* Hf5ZrC6 (C2/m), neutral C vacancy, C-rich: r²SCAN formation energy 1.31 eV
* Cu₂GeS₂Te (Cc, no. 9), neutral vacancy on the Cu sublattice, Cu-rich limit: r²SCAN formation energy 0.14 eV
* chalcopyrite AgAlS₂ (I4̄2d, no. 122), neutral vacancy on the S sublattice, S-rich limit: r²SCAN+rVV10 formation energy 3.08 eV
* In2Si2O7 (C2/m), neutral O vacancy, O-rich: r²SCAN formation energy 5.40 eV
* Ag₂Sr₅ (C2/c, no. 15), neutral vacancy on the Sr sublattice, Sr-rich limit: r²SCAN formation energy 1.19 eV
* AgCd₂GaS₄ (Pmn2₁, no. 31), neutral vacancy on the S sublattice, S-rich limit: r²SCAN+rVV10 formation energy 2.54 eV
* O₉Rb₂Ti₄ (C2/m, no. 12), neutral vacancy on the O sublattice, O-rich limit: r²SCAN+U formation energy 5.62 eV
* In₂Mg₂Se₅ (P3̄m1, no. 164), neutral vacancy on the Se sublattice, Se-rich limit: HSE06+D3 formation energy 1.73 eV
* CdN₃Zr₄ (P6₃/mmc, no. 194), neutral vacancy on the N sublattice, N-rich limit: r²SCAN formation energy 3.53 eV
* zircon O₄ScV, neutral vacancy on the O sublattice, O-rich limit: r²SCAN+rVV10 formation energy 5.53 eV
* Zn5Se4S (R3m), neutral Zn vacancy, Zn-rich: r²SCAN formation energy 3.63 eV
* AlCo₄Fe₃ (Im3̄m, no. 229), neutral vacancy on the Co sublattice, Co-rich limit: r²SCAN formation energy 1.97 eV
* C₂Nb₂V (C2/m, no. 12), neutral vacancy on the C sublattice, C-rich limit: r²SCAN formation energy 1.84 eV
* C₃HfNb₂ (C2/m, no. 12), neutral vacancy on the C sublattice, C-rich limit: r²SCAN formation energy 0.56 eV
* FeNb4Se8 (P63/mmc), neutral Se vacancy, Se-rich: r²SCAN+rVV10 formation energy 3.28 eV
* SnTe₄Tl₂Zn (I4̄2m, no. 121), neutral vacancy on the Te sublattice, Te-rich limit: r²SCAN+rVV10 formation energy 1.17 eV
* Ga₂InTe₃ (C2/m, no. 12), neutral vacancy on the Te sublattice, Te-rich limit: r²SCAN+rVV10 formation energy 2.12 eV
* Fe₅Pt₃ (Cmmm, no. 65), neutral vacancy on the Fe sublattice, Fe-rich limit: r²SCAN formation energy 1.53 eV
* BaBi₂O₆ (P3̄1m, no. 162), neutral vacancy on the Bi sublattice, Bi-rich limit: r²SCAN formation energy 6.94 eV
* Cu₂O (Pn3̄m, no. 224), neutral vacancy on the O sublattice, O-rich limit: HSE06 formation energy 2.66 eV
* IrO₈Ru₃ (Immm, no. 71), neutral vacancy on the O sublattice, O-rich limit: r²SCAN formation energy 3.92 eV
* Ba₂CuO₄Sc (P4/mmm, no. 123), neutral vacancy on the O sublattice, O-rich limit: HSE06 formation energy 4.58 eV
* Ag₂S₂SeSi (Imm2, no. 44), neutral vacancy on the Ag sublattice, Ag-rich limit: r²SCAN+rVV10 formation energy 0.33 eV
* MoSe (P6₃/m, no. 176), neutral vacancy on the Se sublattice, Se-rich limit: r²SCAN formation energy 2.47 eV
* Ca₂O₄V (Pbam, no. 55), neutral vacancy on the vanadium sublattice, V-rich limit: r²SCAN+U formation energy 5.84 eV
* C₂Hf₆N₃ (P3̄1m, no. 162), neutral vacancy on the N sublattice, N-rich limit: r²SCAN formation energy 2.90 eV
* Bi₂O₁₁Ti₄ (C2/m, no. 12), neutral vacancy on the O sublattice, O-rich limit: r²SCAN formation energy 3.76 eV
* Ag₂CaLi₂ (P4/mmm, no. 123), neutral vacancy on the Ca sublattice, Ca-rich limit: r²SCAN formation energy 2.34 eV
* BaTiSi3O9 (P-6c2), neutral O vacancy, O-rich: r²SCAN formation energy 5.88 eV
* HfZrO4 (P-4m2), neutral O vacancy, O-rich: r²SCAN formation energy 6.21 eV
* GaS₃Tm (Ama2, no. 40), neutral vacancy on the S sublattice, S-rich limit: HSE06+D3 formation energy 3.12 eV
* Ag₃LiO₆Pt₂ (C2/m, no. 12), neutral vacancy on the O sublattice, O-rich limit: HSE06 formation energy 2.54 eV